DFT results

Hf<sub>2</sub>S<sub>2</sub>SeTe (space group No. 8), Cm atomic arrangement with 50% mixed pairs by PBEsol (remark: doubtful: it includes the strain energy of another functional's geometry) → energy per atom referenced to the Pm-ordered phase with 60% unlike pairs -12.28 meV atom⁻¹